First-principles data

r2SCAN meta-GGA gives CePtAl (Pnma) a ρ_calc of 9.57 g cm⁻³, an energy relative to competing phases of -36 meV atom⁻¹, a cohesive energy E_c of 5.53 eV/atom and a N(E_F) of 0.93 per eV per atom.

r2SCAN+U gives the copper nickel fluoride CuNiF5 (Cc, No. 9) an atomic volume of 10.9 A^3/atom.